Calculated properties

compound; symmetry; functional; result
Rb3Sr2BiO6; C2/m; r2SCAN; "hole effective mass at 7° from the a axis 3.3 m0; hole effective mass along b 5.4 m0; effective mass of holes at 7° to the ab-plane normal 6.7 m0"
F14In3K5; P4/mnc, #128; r2SCAN; effective hole mass along the crystallographic c axis 4.6 m0
C5H6ClN3O; P21/c, #14; r2SCAN+rVV10; mh* (∥ a) 2.6 m0
LiPbS3Sb; P21/m, #11; r2SCAN; "hole effective mass at 7° from the a axis 0.37 m0; hole effective mass along b 0.47 m0; effective mass of holes at 7° to the ab-plane normal 1.5 m0"
Gd6NiCl10; P-1; r2SCAN+rVV10; "effective mass of holes at 3° to the b-axis 0.83 m0; hole effective mass at 18 degrees from the direction perpendicular to the bc plane 2.5 m0; effective mass of holes at 3° to the ab-plane normal 12 m0"
NpS5Sr2Zn; Cmc21, #36; r2SCAN; "mh* (∥ a) 1.9 m0; effective hole mass along the crystallographic c axis 27 m0"
RbAg2PS4; I-42m; r2SCAN; "effective hole mass parallel to the ab plane 0.67 m0; effective hole mass along the crystallographic c axis 0.65 m0"
C13H11N3O; P-1; r2SCAN+rVV10; "hole effective mass at 6 degrees from the direction perpendicular to the bc plane 7.7 m0; effective mass of holes at 6° to the b-axis 23 m0; effective mass of holes at 4° to the ab-plane normal 50 m0"